[r2SCAN] CuHfGe in Pnma: mean atomic volume = 15.7 Å^3/atom
[r2SCAN+rVV10] Rb3Br2Cl in P4/mmm, (110) surface: semi-local DFT ionization potential (IP) = 5.69 eV, depth of the conduction band minimum below the vacuum level in semilocal DFT = 0.71 eV